Calculations on an O atom (bonded to 2 In and 1 Zn; 2.98 Å from the defect) at an O vacancy holding one H (charge -1; as H on metal; the missing O was bonded to 3 In and 1 Zn; nearest metals In at 1.8 Å, In at 2.2 Å, Zn at 2.2 Å, In at 2.3 Å and Zn at 3.7 Å) in amorphous mixed oxide of indium, gallium and zinc in the atomic proportions 2:1:2 with LAK on r2SCAN geometries (remark: such values missed their lab check; a learned potential made the glass; it may ionize in a larger cell; metals trap two of the electrons, and in HSE06 such forms are almost never as stable as charge +1) yield an oxygen-17 quadrupolar coupling C_Q of 3.72 MHz.
With r²SCAN, we obtain for an O atom (bonded to 1 In and 3 Zn; 1.96 Å from the defect) at two interstitial H from a split H2 (charge 0; as one H on metal and a hydroxyl; the metals nearest to either H are Zn at 1.6 Å, Zn at 1.7 Å, Zn at 2.5 Å, Zn at 2.5 Å and In at 2.7 Å) in amorphous In-Zn-O with In:Zn = 1:3 (remark: such values missed their lab check; a learned potential made the glass; includes a lasting rearrangement of the glass) an oxygen-17 quadrupolar coupling C_Q of 4.67 MHz and an electric-field-gradient (EFG) asymmetry η of 0.61.
With LAK on r2SCAN geometries, we obtain for an O atom (bonded to 2 Ga and 1 Zn; 2.68 Å from the defect) at interstitial H (charge -1; as H on metal; nearest metals Ga at 1.6 Å, Zn at 1.7 Å, Zn at 2.7 Å, Ga at 2.7 Å and Ga at 3.2 Å) in amorphous Ga-Zn-O with Ga:Zn = 1:1 (remark: such values missed their lab check; a learned potential made the glass; usually not the lowest form at this charge; includes a lasting rearrangement of the glass) an oxygen-17 quadrupolar coupling C_Q of 5.22 MHz.
Calculations on an O atom (bonded to 3 Ga at 1.89 to 1.90 Å) in amorphous In-Ga-O with In:Ga = 1:2 (quenched, defect-free, sample ID 6) with r2SCAN with semicore states (remark: such values missed their lab check; a learned potential made the glass) yield an oxygen-17 quadrupolar coupling C_Q of 5.96 MHz.
Calculations on an O atom (bonded to 2 Ga and 1 Zn at 1.82 to 2.05 Å) in amorphous Ga-Zn-O with Ga:Zn = 5:1 (quenched, defect-free, sample ID 4) with LAK on r2SCAN geometries (remark: such values missed their lab check; a learned potential made the glass) yield an oxygen-17 quadrupolar coupling C_Q of 5.20 MHz.
With LAK on r2SCAN geometries, we obtain for an O atom (bonded to 2 In, 1 Ga and 1 Zn at 1.91 to 2.24 Å) in amorphous mixed oxide of indium, gallium and zinc in the atomic proportions 1:4:1 (quenched, defect-free, sample ID 7) (remark: such values missed their lab check; a learned potential made the glass) an oxygen-17 quadrupolar coupling C_Q of -2.34 MHz.
With LAK on r2SCAN geometries, we obtain for an O atom (neighbours Zn at 1.95 Å (which has 4 O), Zn at 2.00 Å (4 O), In at 2.10 Å (5 O), Zn at 2.45 Å (3 O); 3.34 Å from the defect) at an O vacancy (charge 0; the missing O was bonded to 1 In and 2 Zn; nearest metals Zn at 1.6 Å, Zn at 1.6 Å, In at 1.9 Å, Zn at 3.3 Å and Zn at 3.4 Å) in amorphous In-Zn-O with In:Zn = 1:2 (remark: such values missed their lab check; a learned potential made the glass) an oxygen-17 quadrupolar coupling C_Q of -1.09 MHz and an electric-field-gradient (EFG) asymmetry η of 0.66.
With LAK on r2SCAN geometries, we obtain for an O atom (bonded to 3 Zn; to 4 Zn without the defect; 3.85 Å from the defect) at an O vacancy with one H 3.5 Å away (charge -1; as H on metal; the missing O was bonded to 1 In and 3 Zn; the metals nearest to the vacant site are In at 1.6 Å, Zn at 1.9 Å, Zn at 2.6 Å, Zn at 2.6 Å and Zn at 3.0 Å) in amorphous In-Zn-O with In:Zn = 1:5 (remark: such values missed their lab check; a learned potential made the glass; metals trap two of the electrons, and in HSE06 such forms are almost never as stable as charge +1; includes a lasting rearrangement of the glass) an oxygen-17 quadrupolar coupling C_Q of 3.45 MHz.
With LAK on r2SCAN geometries, we obtain for an O atom (bonded to 4 In at 2.13 to 2.34 Å) in amorphous In-Zn-O with In:Zn = 1:1 (quenched, defect-free, sample ID 6) (remark: such values missed their lab check; a learned potential made the glass) an oxygen-17 quadrupolar coupling C_Q of -2.64 MHz.
Calculations on an O atom (bonded to 1 In, 1 Ga and 2 Zn; to 1 Ga and 2 Zn without the defect; 3.66 Å from the defect) at interstitial H (charge -1; as a hydroxyl; nearest metals Zn at 2.5 Å, Zn at 2.5 Å, Ga at 2.6 Å, Ga at 2.6 Å and Ga at 2.9 Å) in amorphous mixed oxide of indium, gallium and zinc in the atomic proportions 1:2:1 with HSE06 on r2SCAN geometries (remark: such values missed their lab check; a learned potential made the glass; metals trap two of the electrons, and in HSE06 such forms are almost never as stable as charge +1; includes a lasting rearrangement of the glass; the sign means little, as η is near 1) yield an oxygen-17 quadrupolar coupling C_Q of 2.96 MHz.
With HSE06 on r2SCAN geometries, we obtain for an O atom (bonded to 3 Ga; 3.12 Å from the defect) (the higher in coupling of 2 such) at an O vacancy (charge +2; the missing O was bonded to 3 Ga; nearest metals Ga at 1.7 Å, Ga at 2.0 Å, Ga at 2.8 Å, Ga at 3.3 Å and Ga at 3.3 Å) in am-Ga2O3 (remark: such values missed their lab check; a learned potential made the glass; includes a lasting rearrangement of the glass) an oxygen-17 quadrupolar coupling C_Q of 6.44 MHz.
Calculations on an O atom (bonded to 1 Ga and 2 Zn; 2.56 Å from the defect) at interstitial H (charge +1; as a hydroxyl; nearest metals Zn at 2.6 Å, Zn at 2.6 Å, Zn at 2.7 Å, Zn at 3.1 Å and Ga at 3.4 Å) in amorphous Ga-Zn-O with Ga:Zn = 1:5 with r²SCAN (remark: such values missed their lab check; a learned potential made the glass; includes a lasting rearrangement of the glass) yield an oxygen-17 quadrupolar coupling C_Q of -3.71 MHz and an electric-field-gradient (EFG) asymmetry η of 0.30.
With LAK on r2SCAN geometries, we obtain for an O atom (bonded to 3 Ga; 2.82 Å from the defect) at an O vacancy (charge 0; the missing O was bonded to 3 Ga; nearest metals Ga at 1.5 Å, Ga at 1.8 Å, Ga at 2.4 Å, Ga at 2.9 Å and In at 3.6 Å) in amorphous In-Ga oxide (In:Ga = 1:5) (remark: such values missed their lab check; a learned potential made the glass) an oxygen-17 quadrupolar coupling C_Q of 4.76 MHz.
With r2SCAN with semicore states, we obtain for an O atom (bonded to 4 In at 2.17 to 2.23 Å) in amorphous mixed oxide of indium, gallium and zinc in the atomic proportions 3:2:1 (quenched, defect-free, sample ID 8) (remark: such values missed their lab check; a learned potential made the glass) an oxygen-17 quadrupolar coupling C_Q of -2.13 MHz.
Calculations on an O atom (bonded to 1 In and 3 Zn; 2.87 Å from the defect) at interstitial H (charge -1; as a hydroxyl; nearest metals Zn at 2.5 Å, Zn at 2.6 Å, Zn at 2.6 Å, In at 2.7 Å and In at 2.8 Å) in amorphous In-Zn-O with In:Zn = 2:1 with r²SCAN (remark: such values missed their lab check; a learned potential made the glass; it may ionize in a larger cell; metals trap two of the electrons, and in HSE06 such forms are almost never as stable as charge +1) yield an oxygen-17 quadrupolar coupling C_Q of -2.19 MHz and an electric-field-gradient (EFG) asymmetry η of 0.48.
With LAK on r2SCAN geometries, we obtain for an O atom (bonded to 3 In at 2.07 Å) in amorphous In-Zn-O with In:Zn = 5:1 (quenched, defect-free, sample ID 4) (remark: such values missed their lab check; a learned potential made the glass) an oxygen-17 quadrupolar coupling C_Q of 5.38 MHz.